compound	space group	method	principal component of the electric field gradient at the arsenic nucleus [10²¹ V/m²]	As quadrupolar asymmetry parameter ηQ	⁷⁵As NQR frequency [MHz]	nuclear quadrupole coupling constant (NQCC) of ⁷⁵As [MHz]
RhAs2	P21/c	r2SCAN+rVV10	-15.04	0.61	59.92	113.1